* cubic Cu (#225), randomly distributed substitutional Ta on Cu sites, 5.8 defects per 100 lattice sites, static lattice, directionally averaged: PBEsol + Kubo-Greenwood residual (zero-temperature) resistivity 85.0 μΩ·cm, residual electrical resistivity normalized by defect concentration 15 μΩ cm per % of sites
* hexagonal Ru (#194), randomly distributed substitutional V on Ru sites, 12.0 defects per 100 lattice sites, static lattice, directionally averaged: LDA + Kubo-Greenwood on PBEsol geometries residual (zero-temperature) resistivity 27.6 μΩ·cm, residual electrical resistivity normalized by defect concentration 2.3 μΩ cm per % of sites
* cubic Rh (#225), randomly distributed substitutional F on Rh sites, 2.9 defects per 100 lattice sites, static lattice, directionally averaged: LDA + Kubo-Greenwood on PBEsol geometries (remark: many defects may have changed form on relaxing) residual (zero-temperature) resistivity 10.8 μΩ·cm, residual electrical resistivity normalized by defect concentration 3.7 μΩ cm per % of sites
* RuAl (Pm-3m), randomly placed Ag atoms on Ru sites, 2.8 per 100 lattice sites, or 6% of the Ru sites, atoms at rest, averaged over directions: PBEsol + Kubo-Greenwood residual (zero-temperature) resistivity 10.9 μΩ·cm, residual electrical resistivity normalized by defect concentration 3.9 μΩ cm per % of sites
* amorphous-phase Ru72Al18O10, prepared by melt quenching, static atoms: LDA + Kubo-Greenwood on PBEsol geometries (remark: the same calculation in r2SCAN missed its lab check on glasses; its elements have begun to separate, so it may depend on the cell's size; a learned potential made the glass) ρ(T → 0) 133 μΩ·cm
* tetragonal CuAl2 (#140), randomly distributed substitutional Ta on Al sites, mean over directions with stationary atoms, defect-to-lattice-site ratio 2.9:100, or 4% of the aluminum positions: LDA + Kubo-Greenwood on PBEsol geometries residual (zero-temperature) resistivity 39.1 μΩ·cm, residual electrical resistivity normalized by defect concentration 14 μΩ cm per % of sites
* cubic Ir (#225), randomly distributed substitutional Ag on Ir sites, 12.0 defects per 100 lattice sites, static lattice, directionally averaged: PBEsol + Kubo-Greenwood residual (zero-temperature) resistivity 37.2 μΩ·cm, residual electrical resistivity normalized by defect concentration 3.1 μΩ cm per % of sites
* amorphous-phase W72Si18C10, prepared by melt quenching, static atoms: r²SCAN + Kubo-Greenwood on PBEsol geometries (remark: this method missed its lab check on glasses; a learned potential made the glass) ρ(T → 0) 163 μΩ·cm
* cubic Mo (#229), randomly distributed substitutional Rh on Mo sites, 3.0 defects per 100 lattice sites, static lattice, directionally averaged: LDA + Kubo-Greenwood on PBEsol geometries residual (zero-temperature) resistivity 15.6 μΩ·cm, residual electrical resistivity normalized by defect concentration 5.2 μΩ cm per % of sites
* orthorhombic TiSi2 (#70), randomly distributed substitutional Cl on Si sites, mean over directions with stationary atoms, defect-to-lattice-site ratio 6.2:100, or 9% of the silicon positions: r²SCAN + Kubo-Greenwood on PBEsol geometries residual (zero-temperature) resistivity 108 μΩ·cm, residual electrical resistivity normalized by defect concentration 17 μΩ cm per % of sites
* trigonal Ta2N (#164), randomly distributed substitutional Ru on Ta sites, mean over directions with stationary atoms, defect-to-lattice-site ratio 12.1:100, or 18% of the tantalum positions: PBEsol + Kubo-Greenwood residual (zero-temperature) resistivity 149 μΩ·cm, residual electrical resistivity normalized by defect concentration 12 μΩ cm per % of sites
* cubic Al (#225), randomly distributed substitutional Mo on Al sites, 2.9 defects per 100 lattice sites, static lattice, directionally averaged: r²SCAN + Kubo-Greenwood on PBEsol geometries residual (zero-temperature) resistivity 21.6 μΩ·cm, residual electrical resistivity normalized by defect concentration 7.5 μΩ cm per % of sites